Computed values

Within harmonic transition-state theory on r²SCAN+rVV10//rev-vdW-DF2, the reaction Al(EtCp)I2* → Al(EtCp)I* + I* on Al/Co-terminated CoAl(110) (remark: the same calculation in rev-vdW-DF2 missed its lab check on barriers; an adsorbate's ring lies on the surface, and has nearly left its metal; the barrier may be far too high, as the path may not begin at the reactant's lowest pose; the slab's lower magnetic state isn't used) is found to have a log10 of the reverse reaction rate per site in s⁻¹ at unit coverages and 300 °C of 4.8.